Computed values

orthorhombic GaAgY$_{2}$ (Amm2)
functional: DFT (PBEsol)
Hill-averaged Poisson ratio: 0.346
longitudinal wave speed c$_{L}$ in a polycrystal: 3.982 km s⁻¹
transverse wave speed c$_{T}$ in a polycrystalline solid: 1.933 km s⁻¹
Debye temperature (elastic): 226.4 K